Crystal; Case; Theory; Remark; Result
Ge(100)-2×1 with each dimer capped by one OH and one H and all OH aligned along one side of the row; etch step (*Ge)2(*GeH)Ge(OH) + HCl(g) → (*Ge)2(*GeH)GeCl + H2O(g) (HCl replacing OH), Ge with initial-state bonds to O at 1.80 Å and to Ge at 2.44, 2.45 and 2.52 Å, 1.80 Å bond cleaving, in a 1.28 nm² cell; HSE06-D3(BJ)//r2SCAN+rVV10; "r2SCAN+rVV10 missed its lab check on barriers; a higher saddle may lie on the way; a proton is already shared or passed in the adsorbed state; the saddle covers only a later part of the step"; activation barrier relative to the adsorbed reactants 0.18 eV
chlorine-covered α-cristobalite SiO2(101) at 4.9 Cl atoms/nm²; "etch step (*O)SiCl3 + HF(g) → *OH + SiCl3F(g) (HF breaking the last Si-O back bond; once the site has reacted with 2 HCl), in-plane cell area of 1.63 nm²"; r2SCAN+rVV10; this method missed its lab check on barriers; "activation barrier relative to the adsorbed reactants 0.91 eV; ΔE‡ measured from the separated reactants 0.54 eV; energy barrier for the back reaction from the adsorbed product complex 0.98 eV; effective barrier (largest energy rise from an earlier to a later state along the pathway, including desorption) 0.91 eV"
Si(110), with one H on each top Si atom; etch step (*Si)(*SiH)2Si(OH) + H2O(g) + NH3(g) → (*SiH)2Si(OH)2 + *SiH + NH3(g) (H2O breaking the Si-Si back bond, with NH3 as the proton's relay), 1.25 nm² cell; HSE06-D3(BJ)//r2SCAN+rVV10; "r2SCAN+rVV10 missed its lab check on barriers; a higher saddle may lie on the way; the saddle covers only a later part of the step"; "activation barrier relative to the adsorbed reactants 1.70 eV; ΔE‡ measured from the separated reactants 0.82 eV"
otherwise hydrogen-terminated Si(110) surface; reaction CH3* + H* → CH4(g) (recombinative desorption) at two top atoms that face each other across a trough (Si-CH3 and Ge-H), simulation cell of area 1.25 nm²; r2SCAN+rVV10; this method missed its lab check on barriers; "barrier height relative to the starting point of the path 2.56 eV; back-reaction barrier from the surface-bound products 0.92 eV"
bare InP(111)A-(2×2); "reaction Zn(CH3)2(g) → ZnCH3* + CH3* (dissociative adsorption; ZnCH3 goes to the P atom and CH3 to the In atom) at two bonded surface atoms (bare In and bare P), surface supercell of 1.80 nm²"; RPBE//r2SCAN+rVV10; r2SCAN+rVV10 missed its lab check on barriers; "activation barrier relative to the adsorbed state 0.19 eV; apparent barrier referenced to separated reactants 0.43 eV; reverse barrier height Eb,rev 1.31 eV; energetic span of the reaction path (largest rise from any state to a later one) 0.43 eV"
(100)-oriented MgO with a clean surface; ligand transfer O* + BBr3 → O-BBr2* + Br*, which hands Br to a top Mg atom (originally bonded to 5 O), cell area 1.41 nm²; r2SCAN+rVV10; "not checked against measurements; the ligand ends on another atom; the saddle may be that of another motion"; "activation barrier relative to the adsorbed state 0.76 eV; energy of the TS referenced to the separated reactants -1.62 eV; transition-state energy relative to the final state, ETS − EFS 0.08 eV"
hydroxylated α-phase Al2O3(0001) at 15.3 bridging OH per nm²; reaction O-H* + SiMe2(OMe)2 → O-SiMe2(OMe)* + MeOH (first ligand exchange), simulation cell of area 1.37 nm²; r2SCAN+rVV10; "this method missed its lab check on barriers; a higher saddle may lie on the way"; "energy barrier relative to the adsorbed reactants 1.34 eV; E(TS) − E(separated reactants) 0.52 eV; back-reaction barrier from the surface-bound products 1.36 eV; effective barrier with desorption included (largest climb from any state to a later one along the reaction path) 1.34 eV"
otherwise H-terminated 4H-SiC(000-1); reaction F* + H* → HF(g) (recombinative desorption) at two neighbouring top atoms (C-F and C-H), simulation cell of area 0.98 nm²; rev-vdW-DF2//r2SCAN+rVV10; "r2SCAN+rVV10 missed its lab check on barriers; a spin crossing wasn't calculated"; "activation energy Ea 2.78 eV; back-reaction barrier from the surface-bound products 0.30 eV; effective barrier with desorption included (largest climb from any state to a later one along the reaction path) 2.93 eV"
hydrogenated amorphous silicon carbon nitride (SiCN:H) with 21 at.% H (model composition Si46N32C26H28); reaction Si-C + HCl → Si-Cl + H-C of one molecule with one Si-C bond, for the bond with the lowest-energy transition state found; rev-vdW-DF2 on r2SCAN+rVV10 geometries; "barely checked against measurements; the glass is a bond-switching model; this glass's gap and easiest reactions may be those of defects; probably about 0.2 eV too low, to judge by coupled cluster on molecules; the molecule may have easier ways to react"; activation energy relative to the molecule's lowest-energy state next to the bond 1.04 eV
bare wurtzite ZnO(10-10); "reaction WF5* → WF4* + F* (further dissociation; following WF6 → WF5* + F*; the grafted W is bonded to one O of the surface), 1.34 nm² cell"; ωB97M-V//r2SCAN+rVV10; not checked against measurements; "activation energy from an intermediate 0.53 eV; reverse reaction barrier measured from an intermediate 0.52 eV"
hydroxylated monoclinic ZrO2(-111), with 4.5 bridging OH per nm²; reaction O-H* + Zr(OtBu)4 → O-Zr(OtBu)3* + tBuOH (first ligand exchange), 1.33 nm² cell; RPBE//r2SCAN+rVV10; r2SCAN+rVV10 missed its lab check on barriers; "energy barrier relative to the adsorbed reactants 0.63 eV; E(TS) − E(separated reactants) 2.43 eV; back-reaction barrier from the surface-bound products 0.02 eV"
β-Si3N4(0001) slab capped with 6.0 NH2/nm² and 6.0 NH/nm²; etch step (*N)2(*NH)SiF + HCl(g) + NH3(g) → (*N)2SiClF···*NH2 + NH3(g) (HCl adding across the Si-N back bond (to *NH), with NH3 as the proton's relay), in-plane cell area of 1.50 nm²; HSE06-D3(BJ)//r2SCAN+rVV10 with a CCSD(T) cluster correction; "r2SCAN+rVV10 missed its lab check on barriers; a higher saddle may lie on the way; a proton is already shared or passed in the adsorbed state; the saddle covers only a later part of the step"; activation barrier relative to the adsorbed reactants 3.04 eV
H-precovered Ge0.875Sn0.125(001)-(2×1), reaction site excepted, under −1.9% epitaxial strain to match Ge; reaction SiH2Cl2(g) → SiH2Cl* + Cl* (dissociative adsorption) at the two atoms of one dimer (bare Ge and bare Ge), surface supercell of 2.56 nm²; RPBE//r2SCAN+rVV10; "r2SCAN+rVV10 missed its lab check on barriers; one random arrangement of the alloy"; "activation barrier relative to the adsorbed state 0.46 eV; apparent barrier referenced to separated reactants 0.71 eV; reverse barrier height Eb,rev 1.32 eV; energetic span of the reaction path (largest rise from any state to a later one) 0.71 eV"
InN(0001)-2×2, N adatom structure, H-covered; "reaction B(C2H5)3(g) + H* → B(C2H5)2* + C2H6(g) (exchange with a surface group; the molecule's C atom bonds to the surface group's H atom, and the rest of the molecule stays on the surface) at a surface N adatom, surface supercell of 1.30 nm²"; HSE06-D3(BJ)//r2SCAN+rVV10; not checked against measurements; "activation barrier relative to the adsorbed state 1.99 eV; apparent barrier referenced to separated reactants 0.28 eV; reverse barrier height with respect to the products in their adsorbed state 2.22 eV"
hydroxylated In2O3 (bixbyite) (111), 3.4 bridging OH/nm^2; "reaction O-H* + Si2Cl6 → O-Si(SiCl3)Cl2* + HCl (first ligand exchange; SiCl3 = trichlorosilyl), surface supercell of 1.78 nm²"; RPBE//r2SCAN+rVV10; "r2SCAN+rVV10 missed its lab check on barriers; a more strongly bound state lies off this path; other bonds change too"; activation barrier relative to the adsorbed state 0.64 eV
m-HfO2(-111) surface with mixed hydroxylation, 2.3 bridging and 2.3 terminal OH per nm²; "reaction O-Co(C5H5)* + H2O → O-Co(OH)* + CpH (co-reactant's ligand exchange; following O-H* + CoCp2 → O-Co(C5H5)* + CpH; the grafted Co is bonded to two O of the surface), surface supercell of 1.31 nm²"; ωB97M-V//r2SCAN+rVV10; "r2SCAN+rVV10 missed its lab check on barriers; a spin crossing wasn't calculated; the barrier may be largely the molecule's release from another site"; "activation barrier relative to the adsorbed state 1.48 eV; apparent barrier referenced to separated reactants 0.10 eV; reverse barrier height with respect to the products in their adsorbed state 0.63 eV; overall reaction barrier, maximum energy rise from any state to a subsequent state, including product desorption 1.61 eV"